molybdenum trioxide [#19] by r²SCAN => density ρ 4.22 g/cm^3, decomposition energy ΔEd (compound minus competing phases) 13 meV/atom, E_coh 5.59 eV/atom; vs experiment: MoO3 (orthorhombic, Pnma): density = 4.69 g/cm³; MoO3 (rhombic, Pnma): cohesive energy = 5.5367 eV per atom (0 K)
Na4PtO2(OH)2 [Cmmm] by r2SCAN+rVV10 => density ρ 4.31 g/cm^3, E_coh 3.73 eV/atom